DFT results

IrLa$_{3}$O$_{7}$ (Cmcm); r2SCAN (remark: has imaginary modes); minimum phonon frequency (negative if imaginary) -333 cm⁻¹